DFT results

compound; symmetry; functional; average volume per atom [A^3/atom]
ZnAc2HfO6; I4/m, tetragonal; r2SCAN meta-GGA; 13.7